r2SCAN meta-GGA predicts that Al₄NSb₃ (space group Cm) has an average DOS within approximately ±0.2 eV of the Fermi level of 0.103 states/eV per atom. DFT (PBEsol) gives CoRuCu10 (space group Cm) (Cm order) an average DOS within approximately ±0.4 eV of the Fermi level of 0.670 states/eV per atom, a spin polarisation near the Fermi level of -15.84 % and a largest single-site spin moment (m_max) of 1.303 μB. rev-vdW-DF2 gives NbSiSe (space group P4/nmm) (-0.8% (001) biaxial strain) an average volume per atom of 18.2 Å³/atom. GFN1-xTB (tight binding) gives In₂GaN₃ (space group P4̄m2) a bulk modulus B_0 of 84 GPa.